formula & case & method & remark & result \\
\hline
glassy HfSiO$_{4}$ & one Ar atom & r²SCAN on r²SCAN+rVV10 geometries & not checked against measurements; a learned potential made the glass; in some cells the top is approximate, as no saddle converged & median permeation activation energy E$_{P}$ (5 cells, maximum along the most favorable pathway through the glass, measured from the free gas) 2.33 eV; energy barrier for diffusion along the easiest path through the glass (highest point minus lowest-energy site, median of 5 supercells) 2.04 eV \\
a-SiN:H with 20 at.% H (Si$_{44}$N$_{62}$H$_{26}$ model) & one Ne atom, bottleneck in one glass cell, ring composition 6 Si + 6 N, center-to-nearest-atom distance 1.66 Å in the unperturbed host, shortest contact r(Ne···H) = 1.96 Å & PBE0-D3(BJ) on r²SCAN+rVV10 geometries & not checked against measurements; the glass is a bond-switching model & permeation activation energy E$_{P}$ (maximum along the most favorable pathway through the glass, measured from the free gas) 1.89 eV; bottleneck energy of the easiest diffusion path through the glass, relative to the most stable site 1.81 eV \\
OSG network (SiCOH) of composition Si$_{32}$C$_{16}$O$_{48}$H$_{32}$ whose bridging units are 25% CH$_{2}$ & one Ar atom, at the bottleneck window of one cell, a ring made up of 8 Si, 2 C and 6 O, centered 1.72 Å from the nearest atom of the guest-free glass, shortest contact r(Ar···H) = 2.66 Å & PBE0-D3(BJ) on r²SCAN+rVV10 geometries & not checked against measurements; the glass is a bond-switching model & permeation activation energy E$_{P}$ (maximum along the most favorable pathway through the glass, measured from the free gas) 0.69 eV; bottleneck energy of the easiest diffusion path through the glass, relative to the most stable site 0.90 eV \\
amorphous SiC:H with a hydrogen content of 42 at.% (simulation cell Si$_{40}$C$_{44}$H$_{60}$) & one Kr atom, closest guest–host pair Kr···H at 2.28 Å, in one cell's bottleneck centred 1.42 Å from the nearest atom of the glass without the guest & r²SCAN+rVV10 & not checked against measurements; the glass is a bond-switching model & permeation activation energy E$_{P}$ (maximum along the most favorable pathway through the glass, measured from the free gas) 3.14 eV; bottleneck energy of the easiest diffusion path through the glass, relative to the most stable site 2.49 eV; ΔZPE (permeation barrier) 0.02 eV \\
amorphous SiOCN containing 11 atomic percent hydrogen (modeled as Si$_{40}$O$_{40}$N$_{18}$C$_{10}$H$_{14}$) & one Kr atom & r²SCAN on r²SCAN+rVV10 geometries & not checked against measurements; the glass is a bond-switching model & median permeation activation energy E$_{P}$ (5 cells, maximum along the most favorable pathway through the glass, measured from the free gas) 1.80 eV; energy barrier for diffusion along the easiest path through the glass (highest point minus lowest-energy site, median of 5 supercells) 1.87 eV \\
H-free a-SiO_xC_y with 9 at.% C (cell composition Si$_{42}$C$_{10}$O$_{64}$) & one Cl2 molecule, bottleneck of one cell, ring = 12 Si + 2 C + 10 O, d(bottleneck center–nearest atom) = 2.88 Å in the unperturbed host, guest–host d$_{min}$ = 2.93 Å for Cl···O & r²SCAN+rVV10 & not checked against measurements; the glass is a bond-switching model; for the intact gas, which may also react with the glass; the top is approximate, as no saddle converged & permeation activation energy E$_{P}$ (maximum along the most favorable pathway through the glass, measured from the free gas) -0.18 eV; bottleneck energy of the easiest diffusion path through the glass, relative to the most stable site 0.39 eV; ΔZPE (permeation barrier) 0.02 eV \\
methyl-terminated OSG (SiCOH) with Me/Si = 1.0 (Si$_{22}$C$_{22}$O$_{33}$H$_{66}$ cell) & one CH4 molecule, at the bottleneck of one simulation cell, centered 1.88 Å from the nearest atom of the unperturbed glass, shortest guest–host contact H···H 2.06 Å & PBE0-D3(BJ) on r²SCAN+rVV10 geometries & not checked against measurements; the glass is a bond-switching model; what the saddle joins is unconfirmed; the top is approximate, as no saddle converged & permeation activation energy E$_{P}$ (maximum along the most favorable pathway through the glass, measured from the free gas) 0.29 eV; bottleneck energy of the easiest diffusion path through the glass, relative to the most stable site 0.56 eV \\
glassy Al$_{2}$O$_{3}$ & one Ar atom, closest guest–host pair Ar···Al at 2.37 Å, in one cell's bottleneck centred 2.03 Å from the nearest atom of the glass without the guest & PBE0-D3(BJ) on r²SCAN+rVV10 geometries & not checked against measurements; a learned potential made the glass; bonds of the glass change; the gas only turns or shifts at the saddle & permeation activation energy E$_{P}$ (maximum along the most favorable pathway through the glass, measured from the free gas) 4.65 eV; bottleneck energy of the easiest diffusion path through the glass, relative to the most stable site 2.94 eV \\